Calculations on Rb3NiO2(O2)2 (P1) with r2SCAN+U yield an average volume per atom of 20 Å³ per atom.